DFT results

[PBE] BaSrTi2O6 (P4/mmm), neutral Ti vacancy, 30-atom cell, from the pure elements: energy of formation = 14.2 eV
[PBE] NbSiC2 (P6_3mc), neutral carbon vacancy defect (next to 3 Nb and 1 Si), 32-atom cell, from the pure elements: energy of formation = 0.7 eV
[rev-vdW-DF2] zircon-type ThSiO4, neutral thorium vacancy defect, 36-atom cell, from the pure elements (remark: doubtful: it includes the strain energy of another functional's geometry): energy of formation = 20.1 eV
[PET-OMat-S (machine-learned potential)] In2GaSb3 (P3m1), neutral indium vacancy defect (site 1 of 2), 24-atom cell, from the pure elements: energy of formation = 2.0 eV
[PBE+D3(BJ)] In3GaSe3S (P3m1), neutral sulfur vacancy defect, 32-atom cell, from the pure elements: energy of formation = 2.9 eV
[PBE+D3(BJ)] ordered W0.5Mo0.5S2 (P-6m2), neutral tungsten vacancy defect, under +2% of biaxial strain in the (0001) plane, 24-atom cell, from the pure elements: energy of formation = 6.3 eV
[r2SCAN] ordered Ga0.25Al0.75N (R-3m), neutral oxygen in an interstitial position, 32-atom cell, from the pure elements (remark: doubtful: it includes the strain energy of another functional's geometry): energy of formation = 1.4 eV
[MACE-MPA-0+D3(BJ) (machine-learned potential)] Mg6CdZnO8 (P2/m), neutral hydrogen in an interstitial position, 32-atom cell, from the pure elements: energy of formation = 1.6 eV
[LDA] Ge2STe (R3m), neutral S vacancy, 28-atom cell, from the pure elements (remark: doubtful: it includes the strain energy of another functional's geometry): energy of formation = 2.7 eV
[PET-OMAD-S (machine-learned potential)] ordered Sb2Se0.5Te2.5, neutral antimony vacancy defect (next to 1 Se and 5 Te) in a sheet, 20-atom cell, from the pure elements: energy of formation = 1.3 eV
[r2SCAN] Rb2PbCl6 (Fm-3m), neutral rubidium vacancy defect, 36-atom cell, from the pure elements (remark: doubtful: the cell's symmetry or starting geometry may have kept it from a lower structure): energy of formation = 6.1 eV
[MACE-MPA-0+D3(BJ) (machine-learned potential)] CdZnSn2O6 (R3), neutral zinc antisite on the cadmium site, 40-atom cell, from the pure elements: energy of formation = -0.2 eV